DFT-r2SCAN run on TaAu2 (Immm) finished: DOS within ~0.2 eV of EF = 0.362 states/eV per atom, average Fermi velocity = 5.098 10⁵ m/s, Voigt–Reuss–Hill shear modulus = 65.30 GPa, polycrystalline Young's modulus (Hill) = 177.2 GPa, polycrystalline Poisson's ratio ν (Hill average) = 0.357, polycrystalline P-wave velocity = 3.975 km s⁻¹
PBEsol+DMFT run on Hf2MoSe2Te4 (P3m1) finished: computed E_gap = 0.00 eV
DFT-r2SCAN run on In3P2As (I-4m2) finished: volume per atom = 26.6 Å³ per atom
DFT (LDA) run on Ti2MoGe6 (C222), on the lattice of V2MoGe6 finished: computed E_gap = 0.00 eV
DFT-r2SCAN run on monoclinic digallium triselenide, under uniaxial strain of -2% in the [001] direction finished: directionally averaged hole effective mass (harmonic mean) = 0.396 mₑ, energy difference ΔE with respect to the unstrained lattice = 2.451 meV/atom, uniaxial normal stress (compression negative) = -1.496 GPa
DFT-HSE06 run on Ag8Sn (I4/mmm) finished: volume per atom = 18.3 Å³ per atom
DFT-r2SCAN run on Cd2Sn2ZnSe5 (R3m), at 1.5 GPa finished: DOS within ~0.2 eV of EF = 0.076 states/eV per atom
DFT-r2SCAN run on Ca3MgGe4O12 (Pm) finished: me* = 0.48 mₑ